According to HSE06@PBE, a (1 1 1) slab of antifluorite PtK₂Cl₆ (11.5 Å film) has an electron affinity (EA) of 4.48 eV.

According to DFT-PBEsol, the In$_{4}$NPAs$_{2}$(11$\bar{2}$0) surface (R3m) (4.1 Å film) has an electron affinity (EA) of 3.81 eV.

At the DFT-PBEsol level, the (100) surface of In2AlP2Sb (Imm2) (10.5 Å film) shows an electron affinity (EA) of 4.29 eV.

Experiment gives SiO2 (amorphous) an electron affinity of 0.9 eV (298 K). At the HSE06@PBE level, the alpha-quartz SiO$_{2}$(0001) surface (7.3 Å film) shows an electron affinity (EA) of 4.34 eV.

According to r²SCAN+rVV10, the Sc$_{2}$S$_{3}$(010) surface (C2/m) (16.4 Å film) has an electron affinity (EA) of 4.28 eV.

According to r²SCAN+D3(BJ), a sheet of Sb4SSe3Te2 (Cm) (2 layers) (remark: doubtful) has an electron affinity (EA) of 5.33 eV.

According to DFT-r2SCAN, the ZrSiC$_{2}$(11$\bar{2}$0) surface (P3m1) (8.2 Å film) (remark: doubtful: the cells may differ in a second way, such as a distortion that only some of them made, so their differences needn't come from the stated change) has an electron affinity (EA) of 2.96 eV.

At the HSE06@PBE level, a 2D sheet of MoSeTe (remark: doubtful) shows an electron affinity (EA) of 3.83 eV.

According to PBE+D3, the (11-20) surface of InGaSb2 (P3m1) (6.8 Å film) has an electron affinity (EA) of 4.31 eV.

At the HSE06@PBE level, a film with its surfaces parallel to the (100) planes of PdPtS$_{2}$ (about 9 Å thick ({101} on the underlying tetragonal axes), with Se for the outermost S) shows an electron affinity (EA) of 5.18 eV.

According to HSE06@PBE, a sheet of alpha-HgI2 (P42/nmc) (1 layer) has an electron affinity (EA) of 3.89 eV.

According to DFT-HSE06, a sheet of WSSe (P-3m1) (2 layers) has an electron affinity (EA) of 3.25 eV.

At the DFT (LDA) level, a 2D sheet of ordered In$_{0.5}$Ga$_{0.5}$Te (P6$_{3}$mc) (3 layers) (remark: doubtful) shows an electron affinity (EA) of 4.37 eV.

According to r²SCAN+rVV10, the orthorhombic PdS$_{2}$(010) surface (8.4 Å film) has an electron affinity (EA) of 4.99 eV.

Experimentally, InN (P63mc) has an electron affinity of 5.8 eV (approximate value). According to AM05, the cubic InN(110) surface (5.4 Å film) has an electron affinity (EA) of 4.36 eV.

Experimentally, SnO (P4/nmm) has an electron affinity of 3.8 eV (printed film about 4 nm thick, UPS). According to PBE+D3(BJ), a 2D sheet of alpha-SnO (P4/nmm) (4 layers) has an electron affinity (EA) of 3.96 eV.